First-principles data

formula; symmetry; case; functional; remark; result
Hf; P63/mmc; platinum diffusion via vacancies, Hf-site substitutional–vacancy pair, vacancy also on the Hf site; r2SCAN; -; "magnetic moment of the platinum atom in the minimum-energy configuration 0 μ_B; ground-state relaxation volume -16.0 Å³; shortest Pt–Hf interatomic distance in the most stable configuration 2.74 angstrom"
alpha-Al2O3; -; defect pair of zinc incorporated on the aluminum sublattice and a hydrogen interstitial, spin magnetic moments of 1 and 0 μB in charge states -1 and -2, respectively; HISS; "one charge is never the lowest (negative U); the pair isn't bound at some charges"; "total mass-weighted distortion ΔQ (-1/-2) 2.74 amu^½ Å; maximum ionic displacement between the -1 and -2 charge states 0.29 angstrom"
indium gallium oxide (amorphous, 1 In per 5 Ga); -; "Ga atom (bonded to 5 O; to 4 O without the defect; 3.67 Å from the defect) at an O vacancy holding one H (charge +1; as H on metal; the missing O was bonded to 1 In and 2 Ga; nearest metals Ga at 1.8 Å, In at 2.3 Å, Ga at 3.0 Å, Ga at 3.6 Å and Ga at 3.7 Å)"; LAK on r2SCAN geometries; "such values missed their lab check; a learned potential made the glass; includes a lasting rearrangement of the glass"; ⁷¹Ga NMR quadrupolar coupling parameter C_Q -13.6 MHz
reaction Ru(cymene)(tmm)* → Ru(cymene)* + tmm* on Ru(0001) precovered with 5.0 H per nm²; -; 1.59 nm² cell, cymene: p-cymene, tmm: trimethylenemethane; rev-vdW-DF2; "this method missed its lab check on clean surfaces' barriers; the search may have missed a lower arrangement of the layer; the clean surface's value is doubtful; DFT didn't follow the whole path; it binds differently on the clean surface"; transition-state energy relative to that on the clean surface, both referenced to the gas phase -0.25 eV
clean Mo(110); -; "surface Mo atom (bonded to H and 10 Mo, and to B of the adsorbate; level with the adsorbate-free surface's top heavy atom; one of 3 alike) beside intact adsorbed BH3, surface coverage 0.89 nm⁻²"; r2SCAN+rVV10; -; "Mo–H bond length 2.04 angstrom; shortest Mo-Mo bond distance 2.68 angstrom; largest bonded Mo–Mo distance 3.14 angstrom; Mo(surface)-B(adsorbate) bond distance 2.29 angstrom"
indium gallium oxide (amorphous, 3 In per 1 Ga); -; O atom (bonded to 2 In and 2 Ga at 1.91 to 2.24 Å), melt-quench model no. 5, without defects; r2SCAN with semicore states; "such values missed their lab check; a learned potential made the glass"; ¹⁷O quadrupolar coupling constant C_Q -3.18 MHz
4H-SiC; -; defect pair of magnesium incorporated on the silicon sublattice and phosphorus incorporated on the silicon sublattice, 4H polytype, charge +1, spin 1, on the quasi-cubic site of Si and the quasi-cubic site of Si, about C1 symmetry, nucleus: Si with 4 C at 1.85 to 1.89 Å, 3.77 Å from the atom with the most spin; HSE06; -; "spin-up minus spin-down electron count in the atom's Voronoi cell 0.000 electrons; Ns↑ − Ns↓ in the atom's PAW sphere -0.003 electrons; net p-electron spin within the atom's projector augmented-wave sphere -0.007 electrons; d-orbital spin population in the atom's PAW sphere 0.009 electrons"
Br at one N site 2.4 Å deep in the N-terminated ε-TaN(10-11) slab; -; -; RPBE on rescaled rev-vdW-DF2 geometries; "the same calculation in rev-vdW-DF2 missed its lab check on pure metals; metastable, as the impurity lies over 1 eV lower away from the site"; "E_f(Br_N) with μ_Br = E(HBr, g) − ½ E(H2) and μ_N = E(NH3, g) − 3/2 E(H2) 7.28 eV; segregation energy relative to the equivalent site 4.8 Å below the surface (negative if this site is favored) -0.27 eV"
CdTe; -; defect pair of chlorine incorporated on the tellurium sublattice and sodium incorporated on the cadmium sublattice, charge 0, C3v symmetry, local vibrational mode: the 2nd highest of 2, 2-fold degenerate; r2SCAN; "the cell may be too small; may lie within the host's longitudinal optical band"; "harmonic vibrational frequency 161 cm-1; harmonic vibrational frequency (64-site supercell, single k-point) 160 cm-1"
α-cristobalite SiO2(101) with 4.9 single silanols per nm²; -; band of the antisymmetric C-H stretch of CH3 bonded to Al (4 modes per cell) at the reacting site after the step Hf-O-H* + AlMe3 → Hf-O-AlMe2* + CH4 (earlier: HfCl4 binds at O-H and loses Cl as HCl, then H2O replaces the grafted group's Cl with OH, releasing HCl (three times)), 1.6 nm² cell; PBEsol; "such values missed their lab check in r2SCAN+rVV10; the product may have lower forms"; harmonic band position averaged over modes with intensities as weights 3021 cm-1
AlN(10-10) surface with each top-layer Al capped by one OH and each top-layer N by one H; -; "band of the rock of CH3 bonded to N (the 2nd highest in wavenumber of 3 such; 3 modes per cell) at the reacting site after the step O-H* + Hf(NMe2)4 → O-Hf(NMe2)3* + HNMe2, supercell cross-section 0.9 nm²"; PBEsol; "not checked against measurements; the product may have lower forms; rough, from few k-points"; per-cell infrared absorption intensity summed over x and y in the surface plane 14 km/mol
m-ZrO2; -; defect pair of carbon incorporated on the oxygen sublattice and magnesium incorporated on the zirconium sublattice, q = +1, S = 1/2, 3-fold coordinated O site with a mean Zr–O distance of 2.09 Å, approximate C1 symmetry; r2SCAN on HSE06 geometries; this charge is never the stable one; "N↑ − N↓ summed over all C atoms 0.53 electrons; N↑ − N↓ summed over all Mg atoms 0.08 electrons; N↑ − N↓ summed over all O atoms 0.25 electrons; N↑ − N↓ summed over all Zr atoms 0.14 electrons"